Simulation summary

CoKRbH₅ (Pmmm)
functional: HSE06
calculated least direct gap: 3.07 eV

TaOCl₂ (C2/m)
functional: HSE06+D3
calculated least direct gap: 1.92 eV
density: 5.73 g/cm³

AlBr₂F (Immm)
functional: HSE06
calculated least direct gap: 4.82 eV

Tl₃BO₃ (P6₃/m)
functional: HSE06
calculated least direct gap: 2.22 eV

K₃OBr (C2/m)
functional: HSE06
calculated least direct gap: 1.88 eV

Ir₂CdTe₄ (Fd3̄m)
functional: HSE06
calculated least direct gap: 1.39 eV

Tl₂GeI₄ (Pbca)
functional: HSE06
calculated least direct gap: 1.90 eV

Ti₂Li₂O₅ (Ccc2)
functional: HSE06
calculated least direct gap: 5.67 eV